{"compound": "MgZrAu6", "space_group": "C2/m", "method": "DFT-r2SCAN", "reflectivity for light of wavelength 450 nm [%]": 54, "reflectivity for light of wavelength 550 nm [%]": 57, "reflectivity for light of wavelength 633 nm [%]": 59, "reflectivity for light of wavelength 650 nm [%]": 60}
{"compound": "Sc5Zn4Al", "space_group": "P4/mmm", "method": "DFT-r2SCAN", "remark": "metallic, and in good metals electrons carry most of the heat", "bulk modulus divided by modulus of rigidity": 1.65, "vl [km s⁻¹]": 5.71, "transverse speed of sound [km s⁻¹]": 3.30, "average sound velocity [km s⁻¹]": 3.67, "Debye temperature [K]": 412, "minimum lattice thermal conductivity [W m-1 K-1]": 0.97}
{"compound": "Cs3Eu2Cl9", "space_group": "P-3m1", "method": "DFT-HSE06", "calculated electronic band gap [eV]": 2.23}
{"compound": "Ca3Pt2As4", "space_group": "C2/m", "method": "DFT-r2SCAN", "reflectivity for light of wavelength 450 nm [%]": 40, "reflectivity for light of wavelength 550 nm [%]": 40, "reflectivity for light of wavelength 633 nm [%]": 39, "reflectivity for light of wavelength 650 nm [%]": 39}
{"compound": "Li6Mn5Fe(BO3)6", "space_group": "Pm", "method": "r²SCAN+U", "electron occupation of the 3d subshell per manganese atom": 5.2, "Mn 3d-band center vs. VBM (occupied states) [eV]": -2.80, "electron occupation of the 3d subshell per iron atom": 6.2, "Fe 3d-band center vs. VBM (occupied states) [eV]": -3.39, "electron occupation of the 2p subshell per boron atom": 1.1, "B 2p-band center vs. VBM (occupied states) [eV]": -6.04}
{"compound": "Mg4Pd2Ga5", "space_group": "P2/m", "method": "DFT-r2SCAN", "principal EFG component Vzz at the Pd site [×10²¹ V/m²]": 2.44, "asymmetry parameter of the electric field gradient at Pd": 0.82, "magnitude of CQ(Pd) [MHz]": 38.9, "highest zero-field quadrupole resonance frequency of the Pd nuclei [MHz]": 10.6}
{"compound": "Ra2FePuO6", "space_group": "Fm-3m", "method": "DFT-HSE06", "calculated direct band gap [eV]": 2.79}
{"compound": "GeO2", "space_group": "Ima2", "method": "DFT-r2SCAN", "stiffness matrix element C44 [GPa]": 10.2, "stiffness matrix element C55 [GPa]": 13.7, "stiffness matrix element C66 [GPa]": 27.3}